Computed values

hexagonal La$_{2}$O$_{3}$ in P-3m1, defect pair of substitutional Al on the La site and substitutional Hf on the La site, in its lowest form at each charge / DD-r2SCAN (remark: not checked against measurements) / lowest principal value of the elastic dipole (positive if it expands the crystal) (charge -1, Fermi level at the valence band top): -15.9 eV / middle principal value of the elastic dipole (positive if it expands the crystal) (charge -1, Fermi level at the valence band top): -8.8 eV / highest principal value of the elastic dipole (positive if it expands the crystal) (charge -1, Fermi level at the valence band top): -1.3 eV
monoclinic ZrO2 in P21/c, Ca on Zr's site next to a vacancy of O, in its lowest form at each charge / DD-r2SCAN (remark: not checked against measurements) / relaxation volume (charge -1, Fermi level at the valence band top): 6.8 Å³ / relaxation volume (charge -1, Fermi level at the conduction band bottom): 6.5 Å³